{"formula": "Cd3Tl on amorphous ZrO2", "xc": "r2SCAN", "remark": "a learned potential made the glass", "work function of the separated electrode [eV]": 3.750, "unrelaxed W_sep [J m-2]": 0.426}
{"formula": "In3Rh/a-HfSiO4 gate stack", "xc": "r2SCAN", "remark": "a learned potential made the glass", "work function of the separated electrode [eV]": 4.034, "unrelaxed W_sep [J m-2]": 0.347}
{"formula": "crystalline VC/a-Al2O3 gate stack, with 4.5 O/nm² at the interface", "xc": "r2SCAN", "remark": "a learned potential made the glass", "work function of the separated electrode [eV]": 5.238}
{"formula": "crystalline Mo3TiN4 on amorphous Al2O3 with 2 O/nm² between them", "xc": "r2SCAN", "remark": "a learned potential made the glass", "work function of the separated electrode [eV]": 4.608, "unrelaxed W_sep [J m-2]": 2.438}
{"formula": "Sr3W on amorphous ZrO2", "xc": "r2SCAN", "remark": "a learned potential made the glass", "work function of the separated electrode [eV]": 2.690}
{"formula": "crystalline Nb3TiN4 on amorphous HfO2 with 7 O/nm² between them", "xc": "r2SCAN", "remark": "a learned potential made the glass", "work function of the separated electrode [eV]": 6.654}
{"formula": "Ag3Zr/a-Al2O3 gate stack", "xc": "r2SCAN", "remark": "a learned potential made the glass", "work function of the separated electrode [eV]": 3.778, "unrelaxed W_sep [J m-2]": 1.199}
{"formula": "crystalline V3HfC4 on amorphous HfSiO4 with 2 O/nm² between them", "xc": "r2SCAN", "remark": "a learned potential made the glass", "work function of the separated electrode [eV]": 4.951, "unrelaxed W_sep [J m-2]": 1.803}
{"formula": "Pb3Ir/a-Al2O3 gate stack", "xc": "r2SCAN", "remark": "a learned potential made the glass", "work function of the separated electrode [eV]": 3.863, "unrelaxed W_sep [J m-2]": 0.223}
{"formula": "crystalline V3YN4/a-ZrO2 gate stack, with 7 O/nm² at the interface", "xc": "r2SCAN", "remark": "a learned potential made the glass", "work function of the separated electrode [eV]": 4.171}
{"formula": "crystalline Al3Nb/a-HfO2 gate stack, with 4.5 O/nm² at the interface", "xc": "r2SCAN", "remark": "a learned potential made the glass", "work function of the separated electrode [eV]": 4.824, "unrelaxed W_sep [J m-2]": 3.633}
{"formula": "crystalline TaZrN2/a-HfO2 gate stack, with 7 O/nm² at the interface", "xc": "r2SCAN", "remark": "a learned potential made the glass", "work function of the separated electrode [eV]": 5.310}
{"formula": "crystalline Zr3NbN4/a-HfO2 gate stack", "xc": "r2SCAN", "remark": "a learned potential made the glass", "work function of the separated electrode [eV]": 2.418, "unrelaxed W_sep [J m-2]": 1.977}
{"formula": "crystalline W3Ca on amorphous Al2O3 with 4.5 O/nm² between them", "xc": "r2SCAN", "remark": "a learned potential made the glass", "work function of the separated electrode [eV]": 3.220, "unrelaxed W_sep [J m-2]": 3.207}
{"formula": "crystalline TaVC2/a-ZrO2 gate stack, with 4.5 O/nm² at the interface", "xc": "r2SCAN", "remark": "a learned potential made the glass", "work function of the separated electrode [eV]": 5.265}
{"formula": "crystalline Hf3VC4/a-ZrO2 gate stack", "xc": "r2SCAN", "remark": "a learned potential made the glass", "work function of the separated electrode [eV]": 3.525, "unrelaxed W_sep [J m-2]": 2.405}
{"formula": "HfTi on amorphous ZrO2", "xc": "r2SCAN", "remark": "a learned potential made the glass", "work function of the separated electrode [eV]": 3.585, "unrelaxed W_sep [J m-2]": 4.621}
{"formula": "crystalline Ta3Hf on amorphous ZrO2 with 7 O/nm² between them", "xc": "r2SCAN", "remark": "a learned potential made the glass", "work function of the separated electrode [eV]": 4.226, "unrelaxed W_sep [J m-2]": 2.437}
{"formula": "crystalline Mo3VC4 on amorphous Al2O3 with 2 O/nm² between them", "xc": "r2SCAN", "remark": "a learned potential made the glass", "work function of the separated electrode [eV]": 4.930, "unrelaxed W_sep [J m-2]": 2.354}
{"formula": "Pd3Ir/a-HfO2 gate stack", "xc": "r2SCAN", "remark": "a learned potential made the glass", "work function of the separated electrode [eV]": 4.758, "unrelaxed W_sep [J m-2]": 1.362}
{"formula": "crystalline Mo3Hf on amorphous HfO2", "xc": "r2SCAN", "remark": "a learned potential made the glass", "work function of the separated electrode [eV]": 4.393, "unrelaxed W_sep [J m-2]": 2.837}
{"formula": "crystalline NbV/a-Al2O3 gate stack, with 4.5 O/nm² at the interface", "xc": "r2SCAN", "remark": "a learned potential made the glass", "work function of the separated electrode [eV]": 4.598, "unrelaxed W_sep [J m-2]": 2.662}
{"formula": "BiCu/a-ZrO2 gate stack", "xc": "r2SCAN", "remark": "a learned potential made the glass", "work function of the separated electrode [eV]": 4.138, "unrelaxed W_sep [J m-2]": 0.228}
{"formula": "largely disordered AuZn/a-ZrO2 gate stack, with 4.5 O/nm² at the interface", "xc": "r2SCAN", "remark": "a learned potential made the glass", "work function of the separated electrode [eV]": 5.637}
{"formula": "crystalline Mo3ZrC4 on amorphous Al2O3 with 4.5 O/nm² between them", "xc": "r2SCAN", "remark": "a learned potential made the glass", "work function of the separated electrode [eV]": 5.114}
{"formula": "crystalline MoN on amorphous HfO2 with 2 O/nm² between them", "xc": "r2SCAN", "remark": "a learned potential made the glass", "work function of the separated electrode [eV]": 4.918, "unrelaxed W_sep [J m-2]": 3.378}
{"formula": "Al3Si on amorphous Al2O3", "xc": "r2SCAN", "remark": "a learned potential made the glass", "work function of the separated electrode [eV]": 4.223, "unrelaxed W_sep [J m-2]": 1.802}
{"formula": "largely disordered RhTi/a-HfO2 gate stack", "xc": "r2SCAN", "remark": "a learned potential made the glass", "work function of the separated electrode [eV]": 3.659, "unrelaxed W_sep [J m-2]": 3.948}
{"formula": "Au3Pd on amorphous HfO2", "xc": "r2SCAN", "remark": "a learned potential made the glass", "work function of the separated electrode [eV]": 5.172, "unrelaxed W_sep [J m-2]": 0.681}
{"formula": "GaTa on amorphous HfO2", "xc": "r2SCAN", "remark": "a learned potential made the glass", "work function of the separated electrode [eV]": 4.371, "unrelaxed W_sep [J m-2]": 1.285}
{"formula": "crystalline Mo3Rh/a-ZrO2 gate stack, with 7 O/nm² at the interface", "xc": "r2SCAN", "remark": "a learned potential made the glass", "work function of the separated electrode [eV]": 5.525, "unrelaxed W_sep [J m-2]": 2.180}
{"formula": "Au3Be/a-ZrO2 gate stack", "xc": "r2SCAN", "remark": "a learned potential made the glass", "work function of the separated electrode [eV]": 4.396, "unrelaxed W_sep [J m-2]": 1.714}